[AM05+SOC] Pd-Ni-Ga compound PdNi2Ga (P4/mmm), at the lattice parameters of PdNi2Al: net magnetization = 0.2 μ_B/atom
[GGA-PBEsol] Ca1 F6 Ge1 (Fm-3m): νH = 0.318
[r²SCAN] V2AlC MAX phase (P63/mmc), -0.5% biaxial strain in the (11-20) plane: calculated band-gap energy = 0.0 eV [lab value: unstrained V2AlC (MAX phase, P63/mmc): band gap = 0 eV (a metal, no gap)]
[MS2] Hg1 Mg1 P4 Pb1 Sn1 (I-4) (remark: doubtful: it includes the strain energy of another functional's geometry): mixing energy relative to MgHgSn2P4 and MgHgPb2P4 in the I-4 structure = 0.232 meV per atom